We ran PET-OMat-S (machine-learned potential) on HfSc2Mn3Ge3 in Amm2 and found that its transverse speed of sound in a polycrystal is 3.012 km/s and its elastic Debye temperature is 392.7 K.
We ran HSE06 on FrPtF6 in R-3m (-1% biaxial strain in the (0001) plane) (remark: doubtful: the cell isn't fully relaxed) and found that its calculated band gap is 0.00 eV.
When Sc6WO12 in R-3 is calculated with MACE-MPA-0 (machine-learned potential), the lowest optical phonon at the zone centre (negative if imaginary) is 146.2 cm⁻¹.
We ran BEEF-vdW on TiPt2Se3Te3 in P3m1 and found that its formation energy is -0.44 eV/atom.
When C5N4 in R3c (at 1 GPa) is calculated with r²SCAN+D3(BJ), the lowest optical phonon at the zone centre (negative if imaginary) is 66.19 cm⁻¹.
When Ni2CuAl in Pmmm is calculated with PBEsol, the density of states within about 0.2 eV of the Fermi level is 0.350 states/eV per atom, the mean Fermi velocity is 5.562 10⁵ m/s, the shear modulus (Hill average) is 75.43 GPa, the Young's modulus (Hill average) is 199.4 GPa, the Drude plasma energy (mean over directions) is 5.459 eV and the resistivity times mean free path, ρλ (mean over directions) is 10.64 10⁻¹⁶ Ω m².
We ran LDA on Ti2PtSi2 in P4/mbm (remark: doubtful: it includes the strain energy of another functional's geometry) and found that its formation energy is -0.98 eV/atom.
We ran HSE03 on NbVNi2 in Imma and found that its bulk modulus is 212 GPa.
When MgPd2Cu in Fm-3m is calculated with LDA, the formation energy is -0.49 eV/atom.
We ran PET-OMAD-S (machine-learned potential) on SrMgCu2Ag2 in P-3m1 and found that its lowest optical phonon at the zone centre (negative if imaginary) is 60.08 cm⁻¹.
We ran HSE06 on Sc2YN3 in Cmcm and found that its formation energy is -1.94 eV/atom.
We ran M06-SX on Hf2Si in I4/mcm (+2% uniaxial strain along [110]) and found that its density of states within about 0.2 eV of the Fermi level is 0.155 states/eV per atom, its energy relative to the unstrained cell is 5.593 meV/atom and its uniaxial stress, positive in tension is 5.053 GPa.